otherwise H-covered 4H-SiC(11-20), reaction SiHCl3(g) → SiCl3* + H* (dissociative adsorption; SiCl3 goes to the Si atom and H to the C atom) at two bonded surface atoms (bare Si and bare C), 1.07 nm² cell
functional: rev-vdW-DF2//r²SCAN+rVV10
remark: not checked against measurements
energy of adsorption before reaction, with negative values for bound states: -0.49 eV
energy of the product relative to the separated reactants: -2.84 eV

RuAl (110) surface, no adsorbates, etch step HF(g) → F (on 1 Al) + H (on 1 Al and 2 Ru) (HF breaking its H-F bond), 1.00 nm² cell
functional: r²SCAN+rVV10
remark: not checked against measurements; r2SCAN+rVV10's magnetism here may be an artefact
energy of adsorption before the reaction step (negative if bound): -0.34 eV
E(product) − E(separated reactants): -1.81 eV

AlN(10-10) with NH2 on every surface Al and H on every surface N, one per atom, reaction N-H* + HfCl4 → N-HfCl3* + HCl (first ligand exchange), 0.93 nm² cell
functional: HSE06-D3(BJ)//r²SCAN+rVV10
remark: not checked against measurements
energy of adsorption before reaction, with negative values for bound states: -2.46 eV
reaction energy at the most stable site found, from separated reactants to separated products: -0.83 eV

β-Si3N4 (0001) surface with NH2 and NH densities of 6.0 and 6.0 nm⁻², respectively, reaction Hf-N-H* + TaCl5 → Hf-N-TaCl4* + HCl (next cycle's ligand exchange; following N-H* + HfCl4 → N-HfCl3* + HCl and then N-HfCl3* + NH3 → N-HfCl2(NH2)* + HCl and then N-HfCl2(NH2)* + NH3 → N-HfCl(NH2)2* + HCl and then N-HfCl(NH2)2* + NH3 → N-Hf(NH2)3* + HCl; the grafted Hf is bonded to one N and two NH2 of the surface), 1.50 nm² cell
functional: HSE06-D3(BJ)//r²SCAN+rVV10
remark: not checked against measurements; other bonds change too
energy of adsorption before reaction, with negative values for bound states: -2.82 eV